Simulation summary

1. BaLaZnIn3 in P3m1: PBEsol (remark: doubtful: the cell and its end members may not have kept one structure) energy of mixing from BaLaZn4 and BaLaIn4 in the P6/mmm structure -40 meV/atom